First-principles data

When H-decorated O vacancy near the interface of amorphous HfO2 on amorphous SiO2 (a-HfO2 side of interface 1, d = 0.3 Å) is calculated with HISS (remark: one site in one model; the passivant doesn't stay bonded at the defect; includes a wider rearrangement of the stack; the same calculation in HSE06 missed its lab check), the (+3/+1) charge transition level above the VBM of amorphous HfO2 is 2.99 eV.